## a-In2O3, O atom (bonded to 4 In at 2.11 to 2.18 Å), defect-free, quenched sample 1
HSE06 on r²SCAN geometries results
remark: such values missed their lab check; a learned potential made the glass
¹⁷O quadrupole coupling C_Q (eQV_zz/h): 3.35 MHz